First-principles data

compound, theory, distance to the nearest Ir atom (at its lowest site) [Å], height above the clean surface's outermost atom (at its lowest site) [Å], Bader charge (at its lowest site) [e], magnitude of its Hirshfeld spin moment (at its lowest site) [μB], energy in the hcp hollow less that in the fcc hollow [eV]
"isolated Cu(ads) on biaxially strained Ir(111) (ε = −1.5%, compressive)", r²SCAN+rVV10, 2.49, 1.95, 0.31, 0.00, 0.035